DFT results

wurtsalt ZnZrN$_2$ (#156) / the study of doping limits (r2SCAN, against HSE06's band edges) / n-type dopability limit below the conduction-band minimum (CBM) 1.01 eV / p-type doping limit above the VBM 1.18 eV / lower of the n-type and p-type doping limits 1.01 eV
LiCaAs (Pnma) / the study of doping limits (r2SCAN, against HSE06's band edges) / n-type dopability limit below the conduction-band minimum (CBM) -0.11 eV / p-type doping limit above the VBM -0.91 eV / lower of the n-type and p-type doping limits -0.91 eV
Mg2PN3 (Cmc21) / the study of doping limits (r2SCAN+rVV10, against HSE06's band edges) / n-type dopability limit below the conduction-band minimum (CBM) 1.31 eV / p-type doping limit above the VBM -0.09 eV / lower of the n-type and p-type doping limits -0.09 eV
BiCuTe$_2$ (#62) / the study of doping limits (r2SCAN+rVV10, against HSE06's band edges) / n-type dopability limit below the conduction-band minimum (CBM) 0.25 eV / p-type doping limit above the VBM -0.20 eV / larger of the doping-limit offsets E$_C$ − E$_{lim}$(n) and E$_{lim}$(p) − E$_V$ 0.25 eV